The reaction Ge2H6(g) + H* → GeH3* + GeH4(g) (exchange with a surface group; the molecule's Ge atom gives one of its own H atoms to the leaving group, and takes the surface's) at a surface Ge atom on Ge(111)-H surface (1.25 nm² cell) was studied in transition-state theory on ωB97M-V//r2SCAN+rVV10 with a CCSD(T) cluster correction (remark: not checked against measurements), where its log₁₀ of the rate of crossing the barrier from the gas, per free site, in s⁻¹, at p = 1 Torr and T = 300 °C equals -9.2, its log₁₀ of the rate of crossing the barrier from the gas, per free site, in s⁻¹, at p = 1 Torr and T = 400 °C equals -7.3, its log₁₀ of the rate of crossing the barrier from the gas, per free site, in s⁻¹, at p = 1 Torr and T = 500 °C equals -5.9, its log10(k/s⁻¹) from the adsorbed state at 300 °C equals -0.9, its log10(k/s⁻¹) from the adsorbed state at 400 °C equals 1.2 and its log10(k/s⁻¹) from the adsorbed state at 500 °C equals 2.8. The etch step (*O)SiF3 + HF(g) → *OH + SiF4(g) (HF breaking the last Si-O back bond; once the site has reacted with 2 HF) on α-quartz SiO2(10-10) with 7.6 vicinal silanols per nm² (1.31 nm² cell) was studied in transition-state theory on RPBE//r2SCAN+rVV10 (remark: r2SCAN+rVV10 missed its lab check on barriers), where its base-10 logarithm of the reaction rate in s⁻¹ per unoccupied site, starting from the gaseous reactant at 1 Torr and 25 °C equals -18.3, its base-10 logarithm of the reaction rate in s⁻¹ per unoccupied site, starting from the gaseous reactant at 1 Torr and 250 °C equals -9.6, its base-10 logarithm of the reaction rate in s⁻¹ per unoccupied site, starting from the gaseous reactant at 1 Torr and 600 °C equals -4.9, its log10(k/s⁻¹) for barrier crossing from the adsorbed state at 25 °C equals -11.6 and its log10(k/s⁻¹) for barrier crossing from the adsorbed state at 250 °C equals -1.4. The etch step (*Si)2(*SiH)Si• + COF2(g) → (*Si)2(*SiH)SiF + COF(g) (the dangling bond taking F from COF2) on H-Si(100) surface (2×1, 1 H on each dimer atom) (1.18 nm² cell) was studied in transition-state theory on r2SCAN+rVV10 (remark: this method missed its lab check on barriers; semilocal DFT tends to lower or remove radicals' barriers), where its base-10 logarithm of the reaction rate in s⁻¹ per unoccupied site, starting from the gaseous reactant at 1 Torr and 25 °C equals -11.5, its base-10 logarithm of the reaction rate in s⁻¹ per unoccupied site, starting from the gaseous reactant at 1 Torr and 250 °C equals -5.4, its base-10 logarithm of the reaction rate in s⁻¹ per unoccupied site, starting from the gaseous reactant at 1 Torr and 600 °C equals -1.8, its log10(k/s⁻¹) for barrier crossing from the adsorbed state at 25 °C equals -4.4 and its log10(k/s⁻¹) for barrier crossing from the adsorbed state at 250 °C equals 2.9.